{"formula": "θ-Al2O3", "sg": "C2/m", "case": "vacancy of O next to a vacancy of O, charge -1, spin 1/2, on the O site with 3 Al at a mean 1.83 Å and the O site with 3 Al at a mean 1.79 Å, about C1 symmetry, nucleus: Al with 4 O at 1.89 to 2.07 Å, with the most spin", "xc": "PBEsol on HSE06 geometries", "remark": "the isotropic part lacks core polarization", "isotropic ²⁷Al hyperfine coupling a [MHz]": 639, "axial ²⁷Al hyperfine coupling b (A∥ = a + 2b) [MHz]": 14.7}
{"formula": "2H-aluminum nitride", "case": "Al-site Ta (Ta_Al), charge 0, spin 1, about C3v symmetry, nucleus: Al with 4 N at 1.86 to 1.90 Å, 3.19 Å from the atom with the most spin, mean of 6 alike", "xc": "DD-PBE0 on HSE06 geometries", "remark": "the isotropic part lacks core polarization", "isotropic ²⁷Al hyperfine coupling a [MHz]": 9.38, "axial ²⁷Al hyperfine coupling b (A∥ = a + 2b) [MHz]": 0.75}